Calculated properties

NaAlP2Se3S3 (P1, No. 1); LDA; ΔHf: -0.61 eV atom⁻¹
ScPbO2Cl (I4mm, No. 107); r²SCAN; ΔHf: -2.41 eV atom⁻¹